Computed values

- LiAgGa2 (Fm-3m): PBE energy of formation -0.18 eV/atom